First-principles data

AlAs0.0625P0.9375/GaP on GaP(001) | HSE06 + SOC | electron barrier from the first layer into the second: 0.614 eV | hole barrier from the first layer into the second: -0.531 eV | calculated first layer's gap: 2.14 eV | calculated second layer's gap: 2.22 eV
InAs0.9375Sb0.0625/AlAs0.125Sb0.875 on AlAs0.125Sb0.875(001) | HSE06 + SOC | electron barrier from the first layer into the second: 1.37 eV | hole barrier from the first layer into the second: -0.0615 eV | calculated first layer's gap: 0.209 eV | calculated second layer's gap: 1.52 eV
junction between GaAs and In₀.₁₈₇₅Al₀.₂₅Ga₀.₅₆₂₅As₀.₄₃₇₅P₀.₅₆₂₅ on In₀.₁₈₇₅Al₀.₂₅Ga₀.₅₆₂₅As₀.₄₃₇₅P₀.₅₆₂₅(001) | HSE06 + SOC | electron barrier from the first layer into the second: 0.259 eV | hole barrier from the first layer into the second: 0.390 eV | calculated first layer's gap: 1.34 eV | calculated second layer's gap: 1.99 eV
junction between GaAs and In₀.₁₈₇₅Al₀.₃₁₂₅Ga₀.₅As on GaAs(110) | HSE06 + SOC | electron barrier from the first layer into the second: 0.187 eV | hole barrier from the first layer into the second: 0.0736 eV | calculated first layer's gap: 1.30 eV | calculated second layer's gap: 1.56 eV
junction between ZnSSe (68.75% Se) and InGaP (62.5% In) on Ge(110) | HSE06 + SOC (remark: this method failed a lab check: barrier for electrons) | electron barrier from the first layer into the second: 0.0127 eV
junction between Si₀.₃₄₃₇₅Ge₀.₅₃₁₂₅Sn₀.₁₂₅ and Ge on Si₀.₃₄₃₇₅Ge₀.₅₃₁₂₅Sn₀.₁₂₅(001) | HSE06 + SOC | electron barrier from the first layer into the second: 0.00200 eV | hole barrier from the first layer into the second: -0.164 eV | calculated first layer's gap: 0.812 eV | calculated second layer's gap: 0.651 eV
junction between Si and SiGe (75% Ge) on Si₀.₆₈₇₅Ge₀.₃₁₂₅(001) | HSE06 + SOC | electron barrier from the first layer into the second: 0.468 eV | hole barrier from the first layer into the second: -0.627 eV | calculated first layer's gap: 0.918 eV | calculated second layer's gap: 0.759 eV
junction between InGaAs (81.25% In) and InAlAs (62.5% In) on InP(001) | HSE06 + SOC | electron barrier from the first layer into the second: 0.475 eV | hole barrier from the first layer into the second: 0.252 eV | calculated first layer's gap: 0.421 eV | calculated second layer's gap: 1.15 eV
GaP/In0.3125Ga0.6875P on GaP(001) | HSE06 + SOC | electron barrier from the first layer into the second: -0.0832 eV | hole barrier from the first layer into the second: -0.158 eV | calculated first layer's gap: 2.22 eV | calculated second layer's gap: 1.98 eV
junction between InGaP (50% In) and In₀.₁₂₅Al₀.₃₁₂₅Ga₀.₅₆₂₅As₀.₆₂₅P₀.₃₇₅ on GaAs(001) | HSE06 + SOC | electron barrier from the first layer into the second: 0.174 eV | hole barrier from the first layer into the second: -0.181 eV | calculated first layer's gap: 1.94 eV | calculated second layer's gap: 1.93 eV
junction between NaTa₀.₇₅Sb₀.₂₅O₃ and Ba₀.₅Sr₀.₅TiO₃ on Sr₀.₅Pb₀.₅TiO₃(001) | a dielectric-dependent hybrid + SOC (remark: this method failed a lab check: barrier for electrons) | electron barrier from the first layer into the second: -0.641 eV
junction between SiGe (25% Ge) and Ge on Si(001) | HSE06 + SOC | electron barrier from the first layer into the second: 0.316 eV | hole barrier from the first layer into the second: -0.796 eV | calculated first layer's gap: 0.935 eV | calculated second layer's gap: 0.455 eV
In0.3125Al0.6875P/AlP on AlP(001) | HSE06 + SOC | electron barrier from the first layer into the second: -0.116 eV | hole barrier from the first layer into the second: 0.335 eV | calculated first layer's gap: 2.03 eV | calculated second layer's gap: 2.25 eV
junction between Ba₀.₅Ca₀.₅Zr₀.₅Hf₀.₅O₃ and BaSnO₃ on BaSnO₃(001) | a dielectric-dependent hybrid + SOC (remark: this method failed a lab check: barrier for electrons) | electron barrier from the first layer into the second: -2.82 eV
junction between InGaAs (81.25% In) and In₀.₇₅Al₀.₂₅As₀.₇₅Sb₀.₂₅ on InAs(001) | HSE06 + SOC | electron barrier from the first layer into the second: 0.353 eV | hole barrier from the first layer into the second: -0.0618 eV | calculated first layer's gap: 0.262 eV | calculated second layer's gap: 0.554 eV
junction between InAs and InAlP (75% In) on AlAs₀.₅Sb₀.₅(001) | HSE06 + SOC | electron barrier from the first layer into the second: 0.793 eV | hole barrier from the first layer into the second: 0.577 eV | calculated first layer's gap: 0.325 eV | calculated second layer's gap: 1.70 eV
junction between InGaAs (31.25% In) and GaAs on In₀.₁₂₅Al₀.₈₇₅As(001) | HSE06 + SOC | electron barrier from the first layer into the second: 0.262 eV | hole barrier from the first layer into the second: 0.0370 eV | calculated first layer's gap: 0.839 eV | calculated second layer's gap: 1.14 eV
junction between InGaP (50% In) and In₀.₁₂₅Al₀.₆₂₅Ga₀.₂₅As on GaAs(001) | HSE06 + SOC | electron barrier from the first layer into the second: 0.104 eV | hole barrier from the first layer into the second: -0.191 eV | calculated first layer's gap: 1.94 eV | calculated second layer's gap: 1.85 eV
junction between K₀.₅Na₀.₅NbO₃ and SrSnO₃ on SrSnO₃(001) | a dielectric-dependent hybrid + SOC (remark: this method failed a lab check: barrier for electrons) | electron barrier from the first layer into the second: 0.702 eV
junction between GaSb and In₀.₂₅Ga₀.₇₅As₀.₁₈₇₅Sb₀.₈₁₂₅ on GaSb(001) | HSE06 + SOC | electron barrier from the first layer into the second: -0.294 eV | hole barrier from the first layer into the second: 0.0395 eV | calculated first layer's gap: 0.589 eV | calculated second layer's gap: 0.335 eV
junction between InAlAs (87.5% In) and In₀.₆₈₇₅Al₀.₃₁₂₅As₀.₈₇₅Sb₀.₁₂₅ on GaSb(001) | HSE06 + SOC | electron barrier from the first layer into the second: 0.205 eV | hole barrier from the first layer into the second: -0.0649 eV | calculated first layer's gap: 0.448 eV | calculated second layer's gap: 0.588 eV
junction between InP and InAsP (25% P) on InP(001) | HSE06 + SOC | electron barrier from the first layer into the second: -0.353 eV | hole barrier from the first layer into the second: -0.461 eV | calculated first layer's gap: 1.38 eV | calculated second layer's gap: 0.570 eV
junction between In₀.₁₂₅Al₀.₁₈₇₅Ga₀.₆₈₇₅Sb and InAs on InAs(110) | HSE06 + SOC | electron barrier from the first layer into the second: -1.07 eV | hole barrier from the first layer into the second: 0.617 eV | calculated first layer's gap: 0.749 eV | calculated second layer's gap: 0.300 eV
junction between InAlP (56.25% In) and GaPSb (43.75% Sb) on Al₀.₀₆₂₅Ga₀.₉₃₇₅As(001) | HSE06 + SOC | electron barrier from the first layer into the second: 0.152 eV | hole barrier from the first layer into the second: -1.01 eV | calculated first layer's gap: 2.20 eV | calculated second layer's gap: 1.35 eV
junction between β-(Al₀.₃₇₅Ga₀.₆₂₅)₂O₃ and β-Al₁.₅In₀.₂₅Ga₀.₂₅O₃ on β-Ga₂O₃(2̄01) | a dielectric-dependent hybrid + SOC | electron barrier from the first layer into the second: 0.444 eV | calculated first layer's gap: 5.73 eV | calculated second layer's gap: 6.25 eV
junction between GaAs and AlGaAs (81.25% Al) on GaAs₀.₄₃₇₅P₀.₅₆₂₅(001) | HSE06 + SOC | electron barrier from the first layer into the second: -0.145 eV | hole barrier from the first layer into the second: 0.501 eV | calculated first layer's gap: 1.42 eV | calculated second layer's gap: 1.77 eV
In0.625Al0.375P/In0.4375Al0.4375Ga0.125As0.5P0.5 on InP(110) | HSE06 + SOC | electron barrier from the first layer into the second: -0.0846 eV | hole barrier from the first layer into the second: -0.193 eV | calculated first layer's gap: 1.77 eV | calculated second layer's gap: 1.49 eV
junction between GaN and In₀.₁₈₇₅Al₀.₁₈₇₅Ga₀.₆₂₅N on GaN(101̄0) | HSE06 + SOC | electron barrier from the first layer into the second: -0.259 eV | calculated first layer's gap: 3.22 eV | calculated second layer's gap: 2.97 eV
junction between GaAs and InGaAs (18.75% In) on GaAs(110) | HSE06 + SOC | electron barrier from the first layer into the second: -0.142 eV | hole barrier from the first layer into the second: -0.106 eV | calculated first layer's gap: 1.30 eV | calculated second layer's gap: 1.06 eV
GaAs/In0.25Al0.125Ga0.625As0.5P0.5 on GaAs(001) | HSE06 + SOC | electron barrier from the first layer into the second: 0.181 eV | hole barrier from the first layer into the second: 0.239 eV | calculated first layer's gap: 1.30 eV | calculated second layer's gap: 1.72 eV
In0.5625Al0.125Ga0.3125Sb/In0.875Ga0.125As on InAs0.8125Sb0.1875(001) | HSE06 + SOC | electron barrier from the first layer into the second: -0.859 eV | hole barrier from the first layer into the second: 0.533 eV | calculated first layer's gap: 0.438 eV | calculated second layer's gap: 0.112 eV
β-Al0.25In0.25Ga1.5O3/β-AlIn0.25Ga0.75O3 on β-Ga2O3(−201) | a dielectric-dependent hybrid + SOC | electron barrier from the first layer into the second: 0.502 eV | calculated first layer's gap: 5.05 eV | calculated second layer's gap: 5.75 eV